LDA gives Al4B4N4As3P (P-6m2, No. 187) (remark: doubtful: it includes the strain energy of another functional's geometry) an enthalpy of mixing ΔH_mix from the P-6m2 end members AlBNAs and AlBNP of -3.453 meV per atom.